an unsupported 8-cation-layer (011) slab cleaved from ferroelectric o-HfO₂ (Pca21) (polar c axis, +1.5% in-plane biaxial strain, unpassivated) was studied in LDA on r²SCAN+rVV10 geometries (remark: not checked against measurements), where its energy of the equally strained crystal that it was cut from relative to the bulk monoclinic (P21/c) phase without strain equals 84.8 meV per cation.